Simulation summary

transition-state theory on rev-vdW-DF2//r2SCAN+rVV10 (no better than guessing on published processes) run on bare TiN(100) versus amorphous Si3N4 with 4.3 NH2 and 4.3 NH per nm², initial uptake of hydridodimethylaluminium with no inhibitor, precursor at 10 Pa (remark: this method missed its lab check on sticking probabilities; first steps on ideal surfaces, not a film's selectivity; one patch of a glass that a learned potential made; the slab has a lower form; this approach missed its lab check on selectivity; uptake on Si3N4 may be too high; uptake on TiN(100) may be too high) finished: log₁₀ of the uptake selectivity ratio, TiN(100) over Si3N4, at 150 °C = 0.0, log₁₀ of the uptake selectivity ratio, TiN(100) over Si3N4, at 250 °C = 0.0